Computed values

Formula & Symmetry & System & Method & Remark & Result \\
\hline
ordered Si$_{0.5}$Sn$_{0.5}$ & R$\bar{3}$m & - & GFN1-xTB (tight binding) & - & volume 26.5 Å³ per atom \\
ScTiAl$_{2}$O$_{6}$ & R3 & - & SCAN & - & magnetic moment per atom 0.10 μ_B/atom \\
CdSnSiGeO$_{7}$ & P1 & under uniaxial strain of -1.2% in the [010] direction & PBEsol & - & volume 12.5 Å³ per atom \\
YCrO3 & R-3c & -1% biaxial strain in the (0001) plane & r2SCAN & - & magnetic moment per atom 0.00 μ_B/atom \\
LuTe & Fm-3m & on the lattice of LaTe & PET-MAD-S 1.6 (machine-learned potential) & without LO-TO splitting & highest-frequency Γ mode without LO–TO splitting 77 1/cm \\
WGeSi & I4mm & - & PBE & - & electronic DOS in a window of about ±0.2 eV centered on the Fermi energy 0.179 states/eV per atom; average electron speed at the Fermi level 4.717 10⁵ m/s \\
Hg4TeSe3 & P-43m & - & Stillinger-Weber (force field) & - & K$_{0}$ 49 GPa \\
Ti$_{2}$NiAl$_{5}$ & P2 & under 16 GPa & PBEsol & - & computed energy band gap 0.00 eV \\
MgLu$_{2}$O$_{4}$ & I4/mmm & - & r2SCAN & - & calculated density 9.053 g/cm3; mean NN distance 2.003 Å; lattice parameter a 3.730 Å; c lattice constant 11.56 Å; mean first-shell distance ⟨R⟩ for the Lu site 2.114 Å \\
Co$_{6}$Pd & C2/m & +1.2% (001) biaxial strain & PBEsol & - & largest Pd–ligand distance in the first coordination shell 2.551 Å; relative change in the (001) interplanar spacing -1.227 % \\
InAlO3 & P63/mmc & at 4.5 GPa & PBE & - & ε$_{∞}$ (isotropic average) 3.893; n$_{∞}$ (orientational average) 1.973; birefringence n$_{∥}$ − n$_{⊥}$ relative to the optic axis -0.068 \\
ordered Mg$_{0.5}$Zn$_{0.5}$O & Pmc2$_{1}$ & under uniaxial strain of -1.6% in the [100] direction & PBEsol & - & frequency of the lowest Γ-point optical mode (negative values denote imaginary frequencies) 91.81 1/cm \\
Ti$_{3}$AlN & Pm$\bar{3}$m & - & SevenNet-l3i5 (machine-learned potential) & without LO-TO splitting & highest-frequency Γ mode without LO–TO splitting 508 1/cm \\
SnGeBi$_{2}$S$_{5}$ & R3m & - & rev-vdW-DF2 & - & electronic DOS in a window of about ±0.2 eV centered on the Fermi energy 0.136 states/eV per atom \\
Y$_{3}$Si$_{6}$N$_{11}$ & P4bm & -1% (001) biaxial strain & PBEsol & - & energy difference ΔE with respect to the unstrained lattice 2.857 meV/atom; average of the two in-plane principal stresses (tension taken as positive) -3.748 GPa \\
LiInTe2 & P3m1 & +1.5% biaxial strain in the (0001) plane & PBE & - & frequency of the lowest Γ-point optical mode (negative values denote imaginary frequencies) 32.73 1/cm \\